Mg2Ir3Zn6, film with its surfaces parallel to the (100) planes, about 9 Å thick (on the ordered crystal's own axes), with Ca for the outermost Mg
functional: r2SCAN
E_vac − EF: 3.18 eV

(11-20)-oriented RuIr3 surface (R-3m), 12.1 Å film
functional: PBEsol
E_vac − EF: 4.90 eV

Cr4AuGaC2 (P-6m2), neutral chromium-site vacancy (VCr) (site 2 of 2), 32-atom cell, from the pure elements
functional: GAM
remark: doubtful: it includes the strain energy of another functional's geometry
formation energy: 0.63 eV

MoPtPd, (110) film, about 11 Å thick (on the ordered crystal's own axes), with Au for the outermost Pd
functional: HSE06
E_vac − EF: 5.28 eV

(110)-oriented ScCrO4 surface (I41/amd), 9.5 Å film
functional: r2SCAN
CBM depth below vacuum: 5.10 eV

(100)-oriented Ba2Y2Bi2S surface (I4/mmm), 10.3 Å film
functional: HSE06
electronic density of states near the Fermi level (within about 0.2 eV): 0.769 states/eV per atom

CaScCuSe3 (P21/m), neutral Li interstitial, 24-atom cell
functional: r2SCAN+D3(BJ)
calculated largest spacing between adjacent energy levels near the Fermi level: 0.663 eV
calculated occupied-unoccupied gap: 0.000 eV

KMnF3 (P21/m), (001) surface, 8.8 Å film
functional: LDA+U
remark: not the ground state
ionization energy: 4.96 eV

Bi2SSeI2 (Pm), freestanding sheet, 1 layer
functional: HSEsol
remark: doubtful
ionization energy: 6.63 eV

Hf2ZnC (Cmcm)
functional: r2SCAN+SOC
electronic density of states near the Fermi level (within about 0.2 eV): 0.373 states/eV per atom

(010)-oriented La3Co2Ni4 surface (C2/m), 7.9 Å film
functional: PBEsol
surface energy per unit area: 1.58 J m-2

In3AlAs2Sb2 (R3m), Ge substituting for In (next to 1 As and 3 Sb), 1 in 12
functional: PET-MAD-S 1.6+D3(BJ) (machine-learned potential)
substitution energy: 0.64 eV